First-principles data

Calculations on a (11-20)-oriented NiCu surface (P-6m2) (4.9 Å thin film) with DFT-PBEsol yield a net magnetization of 0.2 Bohr magnetons per atom.